Simulation summary

orthorhombic Ti<sub>4</sub>N<sub>3</sub> in Cmmm, no. 65, -0.75% uniaxial strain along [010]; r2SCAN; distance from titanium to the furthest atom in its first coordination sphere: 2.119 Å; average transverse strain: 0.248 %
C54-titanium disilicide, -1.2% biaxial strain in the (001) plane; r2SCAN; distance from titanium to the furthest atom in its first coordination sphere: 2.746 Å; ε<sub>⊥</sub> (normal to the (001) plane): 0.304 %
triclinic TiAgF<sub>6</sub> in P-1, no. 2, +1% biaxial strain in the (001) plane; r2SCAN; distance from titanium to the furthest atom in its first coordination sphere: 1.900 Å
tetragonal BaTiO3 in P4mm, -1.6% biaxial strain in the (110) plane; r2SCAN (remark: doubtful: two programs disagree under PBEsol); distance from titanium to the furthest atom in its first coordination sphere: 2.207 Å
orthorhombic TiNb<sub>5</sub> in Cmmm, no. 65, at 10 GPa; r2SCAN; distance from titanium to the furthest atom in its first coordination sphere: 2.821 Å; change in cell volume: -5.431 %